formula & symmetry & case & functional & remark & result \\
\hline
amorphous In-Ga-Zn-O (In:Ga:Zn = 4:2:3) & - & O atom (neighbours Zn at 1.92 Å (which has 3 O), Ga at 2.10 Å (5 O), In at 2.10 Å (5 O), In at 2.58 Å (6 O); 3.3 Å from the defect) at an O vacancy (charge 0; the missing O was bonded to 1 In, 1 Ga and 1 Zn; nearest metals Ga at 1.5 Å, In at 1.7 Å, Zn at 2.3 Å, In at 3.2 Å and Zn at 3.4 Å), 1 eV broadening, energies calibrated against the measured ZnO peak & LAK with a full core hole on r2SCAN geometries & such values missed their lab check; a learned potential made the glass & oxygen K-edge XAS onset (0.25 Mb cross-section threshold) 531.53 eV; centroid energy of the O K-edge absorption spectrum between 528 and 548 eV 538.15 eV; X-ray absorption peak energy Ep (O K edge, 1st of 3 peaks) 533.0 eV; energy of the 2nd of 3 maxima in the oxygen K-edge X-ray absorption spectrum 536.2 eV; energy of the 3rd of 3 absorption maxima at the oxygen K edge 540.3 eV \\
α-quartz silica & P3₂21, #154 & Al-Ge pair (Al_{Si}–Ge_{Si}), total spin moment of 1 μB in the 0 charge state and 0 μB in the -1 charge state & HSE06 & from an extrapolated curve; such barriers missed their lab check, and real ones can be far lower & classical hole trapping barrier from configuration-coordinate potential energy curves, defect charge -1 before capture 0.16 eV \\
zincblende ZnO with 41.7% Ca cation substitution & - & fully relaxed Zn₂₈Ca₂₀O₄₈ supercell, one special quasi-random structure & r2SCAN+rVV10 & - & effective coordination number of Zn 4.0; mean bond length at Zn sites 1.985 angstrom; effective coordination number of Ca 4.0; mean bond length at Ca sites 2.218 angstrom; effective coordination number of O 3.7; mean bond length at O sites 2.049 angstrom \\
aqueous Si-N scission with HF as the etching species (SiF₃-N(CH₃)SiH₃ cluster for SiCN) & - & 3 additional explicit H₂O, etchant at 1 mol L⁻¹, associative reaction path & r2SCAN-D4/SMD//B3LYP-D4 & this method missed its lab check; in ωB97M-V/SMD it lies below a neighboring minimum, so is no barrier from that side & TS2 free energy referenced to the free reactants (H-transfer step, T = 25 °C) -1.0 kJ/mol \\